Computed values

PET-OMAD-S (machine-learned potential) predicts that Pb substituting for Sb in NiSnSb (R-3m) (1 in 8) has a substitution energy of 0.3 eV.